Simulation summary

Q: What does ωB97M-V//ωB97X-D3(BJ) give for gaseous LaCl(NMe2) (name: chloro(dimethylamido)lanthanum) (remark: not checked against measurements)?
A: The adiabatic ionization energy (AIE) is 5.07 eV.

Task: estimate the ωB97M-V//ωB97X-D3(BJ) result for gaseous InF2(PMe3) (name: difluoro(trimethylphosphine)indium) (remark: not checked against measurements).
Answer: adiabatic ionization energy (AIE) 6.58 eV

Task: estimate the r²SCAN-D4//ωB97X-D3(BJ) result for gaseous Al2Me6 (name: trimethylaluminium dimer).
Answer: adiabatic ionization energy (AIE) 8.18 eV

Q: What does ωB97M-V//ωB97X-D3(BJ) give for gaseous SbBr(NH2) (name: amidobromoantimony) (remark: not checked against measurements)?
A: The adiabatic ionization energy (AIE) is 7.27 eV.

Q: What does PBE0-D3(BJ)//ωB97X-D3(BJ) give for gaseous AlCl2(NEt2) (name: dichloro(diethylamido)aluminium) (remark: not checked against measurements)?
A: The adiabatic ionization energy (AIE) is 7.90 eV, the EA (adiabatic) is 0.79 eV and the vertical detachment energy of the anion is 1.88 eV.

Q: What does PBE0-D3(BJ)//ωB97X-D3(BJ) give for gaseous GeCl3(OEt) (name: trichloro(ethoxy)germane) (remark: not checked against measurements; the ion is at best metastable)?
A: The adiabatic ionization energy (AIE) is 9.91 eV.

Task: estimate the ωB97M-V//ωB97X-D3(BJ) result for gaseous BMeF2 (name: difluoro(methyl)borane) (remark: a structure keeps a stray imaginary mode).
Answer: adiabatic ionization energy (AIE) 11.74 eV

Q: What does PBE0-D3(BJ)//ωB97X-D3(BJ) give for gaseous AlH(OH)2 (name: hydridodihydroxoaluminium) (remark: not checked against measurements; a structure keeps a stray imaginary mode)?
A: The adiabatic ionization energy (AIE) is 10.51 eV.